A 2D form of monoclinic Hf3Zr2SSe9 (Cm) (1L nanosheet) was studied in HSE06+D3, where its calculated band gap equals 1.3 eV.